Calculated properties

CaCo2B2 in Fddd was studied in DFT-r2SCAN, where its density equals 5.00 g/cm³, its energy above competing phases equals 33 meV/atom, its cohesive energy equals 5.10 eV/atom and its states at Fermi level equals 0.20 per eV per atom.
Within r²SCAN+rVV10, Cs₂AgAuI₄ in No. 8 is found to have a formation energy of -0.94 eV/atom.